Within optB88-vdW, orthorhombic V2WMoS8 in Pmm2, No. 25 is found to have a mean atomic volume of 17.8 Å3/atom.